Simulation summary

Formula	Space group	Case	Method	a [angstrom]	c [angstrom]	Average bond length at the dopant site (4 nearest neighbors) [angstrom]	Change in cell volume per atom [%]
In₅GaN₆	R3	P substituting for N (site 4 of 4), 1 in 12	r2SCAN	6.119	17.28	2.413	4.775